Computed values

LiMgMn3Si8B48 [Pm, No. 6] (transition: Curie) was studied in r²SCAN disordered spins, where its mean-field Curie temperature from disordered spins equals 201 K.